First-principles data

crystal, system, functional, remark, result
beta-Si3N4, "S(N) center, charge -3, on the N site with 3 Si at 1.73 to 1.74 Å", r2SCAN, such values missed their lab check, "N 1s BE(defective) − BE(pristine), initial state only, 2-atom mean for the lower-valued of 2 kinds of site at 2.6 Å from the defect centre -2.19 eV; initial-state ΔEB(N 1s) w.r.t. perfect crystal (avg. of 2 atoms at r = 2.6 Å from defect center, higher-valued of 2 site types at this r) -1.81 eV; N 1s binding energy shift from the defect-free crystal in the initial-state approximation, for one atom 3.3 Å from the defect centre (lower value of 2 site types at this distance) -1.81 eV; initial-state N 1s core-level binding energy shift relative to the pristine crystal for an atom 3.3 Å from the defect center (higher value of 2 inequivalent site types at that distance) -1.69 eV; initial-state shift in N 1s core-electron binding energy (ΔCEBE) from its perfect-crystal value, for a single atom 3.4 Å from the defect center -1.49 eV; N 1s binding energy shift from the defect-free crystal in the initial-state approximation, for one atom 3.5 Å from the defect centre (lower value of 2 site types at this distance) -1.44 eV"
GaN, "H(i) center, charge +1", r2SCAN, such values missed their lab check, "initial-state shift in N 1s core-electron binding energy (ΔCEBE) from its perfect-crystal value, for a single atom 1.0 Å from the defect center 0.93 eV; initial-state chemical shift of the N 1s binding energy with respect to the defect-free host, averaged over 3 atoms located 2.7 Å from the center of the defect 0.63 eV; initial-state chemical shift of the N 1s binding energy with respect to the defect-free host, averaged over 6 atoms located 3.3 Å from the center of the defect 0.37 eV; initial-state shift in N 1s core-electron binding energy (ΔCEBE) from its perfect-crystal value, for a single atom 4.3 Å from the defect center 0.73 eV"
AlN, "H(i)-Ti(Al) pair, charge 0", r2SCAN, such values missed their lab check, "N 1s BE(defective) − BE(pristine), initial state only, 2-atom mean for the lower-valued of 2 kinds of site at 1.9 Å from the defect centre 0.21 eV; initial-state N 1s core-level binding energy shift relative to the pristine crystal for an atom 1.9 Å from the defect center (higher value of 2 inequivalent site types at that distance) 0.38 eV; initial-state N 1s core-level binding energy shift relative to pristine bulk for an atom 2.9 Å from the defect center (3rd highest value among 3 inequivalent site types at that distance) -0.29 eV; initial-state chemical shift of the nitrogen 1s binding energy with respect to the defect-free host, averaged over 2 atoms 2.9 Å from the defect centre (2nd of 3 environments at that distance in descending order of value) -0.09 eV; initial-state N 1s core-level binding-energy shift relative to the perfect crystal (single atom 2.9 Å from the defect center, highest value among 3 inequivalent sites at that distance) 0.11 eV; initial-state shift in N 1s core-electron binding energy (ΔCEBE) from its perfect-crystal value, for a single atom 3.5 Å from the defect center 0.19 eV"